First-principles data

| Formula | Symmetry | System | Functional | Result |
|---|---|---|---|---|
| Mn<sub>3</sub>FeCo<sub>2</sub>Ni<sub>6</sub> | Pmm2 | -1% isotropic strain within the (001) plane | DFT-PBEsol | longest distance from Co to its first shell of neighbours 2.485 Å; strain normal to the (001) plane 0.546 % |
| Ta<sub>3</sub>VCo<sub>2</sub> | Fmm2 | +1.5% [001] uniaxial strain | DFT-r2SCAN | longest distance from Co to its first shell of neighbours 2.593 Å; mean transverse strain -0.583 % |
| CoNiAl3 | Imm2 | +1% biaxial strain in the (100) plane | DFT-r2SCAN | longest distance from Co to its first shell of neighbours 2.445 Å; strain normal to the (100) plane -0.674 % |
| CoNiAgSb<sub>4</sub> | C2/m | +1% isotropic strain within the (010) plane | DFT-r2SCAN | longest distance from Co to its first shell of neighbours 2.851 Å |
| Sc<sub>2</sub>CoGaGe | C2/m | -4.5% [100] uniaxial strain | DFT-r2SCAN | longest distance from Co to its first shell of neighbours 2.522 Å; mean transverse strain 1.380 % |
| Co<sub>2</sub>NiCu<sub>3</sub>Sn<sub>2</sub> | Pm | -1% [001] uniaxial strain | DFT-PBEsol | longest distance from Co to its first shell of neighbours 2.841 Å; mean transverse strain 0.334 % |
| FeCoPd4Ni5 | Cm | -3% biaxial strain in the (001) plane | DFT-PBEsol | longest distance from Co to its first shell of neighbours 2.668 Å; strain normal to the (001) plane 3.595 % |
| FeCo<sub>3</sub>Pt | P2<sub>1</sub>/m | +0.75% isotropic strain within the (001) plane | DFT-PBEsol | longest distance from Co to its first shell of neighbours 2.769 Å; strain normal to the (001) plane -0.797 % |
| ZrCoSi | Pnma | +3% isotropic strain within the (100) plane | DFT-r2SCAN | longest distance from Co to its first shell of neighbours 2.571 Å; strain normal to the (100) plane -1.859 % |
| Co<sub>2</sub>PtSiGe | Amm2 | 6 GPa | DFT-PBEsol | longest distance from Co to its first shell of neighbours 2.783 Å; change in volume -3.159 % |
| ZrIrCo | Imma | -1% isotropic strain within the (010) plane | DFT-r2SCAN | longest distance from Co to its first shell of neighbours 2.502 Å; strain normal to the (010) plane 0.736 % |
| W<sub>2</sub>Co<sub>3</sub>PtNi<sub>2</sub> | Pmm2 | -1.5% [001] uniaxial strain | DFT-r2SCAN | longest distance from Co to its first shell of neighbours 2.807 Å; mean transverse strain 0.548 % |